Calculations on an O atom (bonded to 3 Ga at 1.82 to 1.97 Å) in amorphous oxide of Ga and Zn in the atomic ratio 5:1 (melt-quench model no. 7, without defects) with HSE06 on r2SCAN geometries (remark: such values missed their lab check; a learned potential made the glass) yield a C_Q(¹⁷O) of 5.94 MHz.